DFT results

monoclinic Sc2SbAsSe6 (Pm) / PET-OMat-S (machine-learned potential) / bulk modulus 31 GPa
tetragonal NiAl5 (I4/mcm) / SevenNet-l3i5 (machine-learned potential) / bulk modulus 98 GPa
monoclinic Pb2Ge3 (C2/m) / PBEsol / bulk modulus 45 GPa
hexagonal VFeBi (P63/mmc) / PBEsol / bulk modulus 140 GPa